Calculated properties

* third transition state in the aqueous cleavage of the Ge-Ge bond of Ge(GeH3)(OH)2-GeH3 (a cluster model of germanium) by water (helped by NH3), 3 further explicit waters, etchant at 1 mol/L, associative path; at this point: H transfer: ωB97M-V/SMD//B3LYP-D4 central Ge atomic charge (IAO) 1.31 e, intrinsic atomic orbital (IAO) charge of the departing germanium -0.09 e
* second intermediate in the aqueous oxidation of the Ge-Si bond of GeH2(SiH3)-SiH3 (a cluster model of SiGe) by H2O2 with F⁻, 3 further explicit waters, etchant at 1 mol/L, its parts already together, multistep oxidation; at this point: with the bond broken and nothing in its place: ωB97M-V/SMD//B3LYP-D4 central Ge atomic charge (IAO) -0.43 e, intrinsic atomic orbital (IAO) charge of the departing silicon 1.06 e
* second intermediate in the aqueous cleavage of the Ge-Ge bond of Ge(OH)3-GeH3 (a cluster model of germanium) by HF, 3 further explicit waters, etchant at 1 mol/L, associative path; at this point: with the bond broken and a new group on the center: ωB97M-V/SMD//B3LYP-D4 central Ge atomic charge (IAO) 1.86 e, intrinsic atomic orbital (IAO) charge of the departing germanium -0.32 e, Wiberg bond order of the new Ge–F bond 0.64
* the second intermediate in the aqueous cleavage of the Ge-Ge bond of GeH(OH)2-GeH3 (a cluster model of germanium) by OH⁻, 3 further explicit waters, etchant at 1 mol/L, associative path; at this point: with the bond broken and a new group on the center: ωB97M-V/SMD//B3LYP-D4 central Ge atomic charge (IAO) 1.48 e, intrinsic atomic orbital (IAO) charge of the departing germanium -0.39 e
* second transition state in the aqueous cleavage of the Ge-Si bond of GeH-Si at a corner of a ten-atom cage cut from silicon and capped with H, as on a (111) face, with Si elsewhere (a cluster model of SiGe) by water, 3 further explicit waters, in pure water, direct path with no adduct; at this point: H transfer: ωB97M-V/SMD//B3LYP-D4 central Ge atomic charge (IAO) 0.45 e, intrinsic atomic orbital (IAO) charge of the departing silicon -0.17 e
* second intermediate in the aqueous oxidation of the Ge-Si bond of Ge(SiH3)(OH)2-SiH3 (a cluster model of SiGe) by H2O2, 1 further explicit water, etchant at 1 mol/L, multistep oxidation; at this point: with the bond broken and nothing in its place: ωB97M-V/SMD//B3LYP-D4 central Ge atomic charge (IAO) 0.42 e, intrinsic atomic orbital (IAO) charge of the departing silicon 1.01 e
* first intermediate in the aqueous oxidation of the Ge-Ge bond of GeF3-GeH3 (a cluster model of germanium) by peracetic acid, 3 further explicit waters, etchant at 1 mol/L, multistep oxidation; at this point: with the bond broken and nothing in its place: ωB97M-V/SMD//B3LYP-D4 central Ge atomic charge (IAO) 1.02 e, intrinsic atomic orbital (IAO) charge of the departing germanium 0.83 e
* second intermediate in the aqueous cleavage of the Ge-Si bond of GeH(SiH3)F-SiH3 (a cluster model of SiGe) by water, 3 further explicit waters, in pure water, associative path; at this point: with the bond broken and a new group on the center: ωB97M-V/SMD//B3LYP-D4 central Ge atomic charge (IAO) 1.05 e, intrinsic atomic orbital (IAO) charge of the departing silicon -0.23 e, Wiberg bond order of the new Ge–O bond 0.78